| Formula | Space group | Method | Result |
|---|---|---|---|
| La2Pt5Ge | Cm | r2SCAN | density of states at the Fermi level with spin-orbit coupling 0.41 per eV per atom |
| PON9 | P21/c | r2SCAN+rVV10 shifted to the HSE06 gap | n at 589 nm along the indicatrix axis 8° from the crystallographic c axis 1.66; refractive index nearly perpendicular to (100) at a wavelength of 589 nm 1.87; refractive index along the b axis at 589 nm 2.00 |